DFT results

Mg_6 on hydroxylated monoclinic HfO2(-111) (2.3 terminal, 2.3 bridging OH per nm²), lowest flat-lying form
functional: r2SCAN+rVV10
remark: the flat form isn't level
minimum intra-cluster Mg-Mg bond length: 2.89 angstrom
minimum distance to surface O atoms: 1.98 angstrom
net Bader charge of the cluster: 3.39 e
total Hirshfeld spin moment of the cluster: 0.4 Bohr magnetons
cluster/support interaction energy with the isolated cluster kept at its adsorbed geometry (positive for attraction): 5.19 eV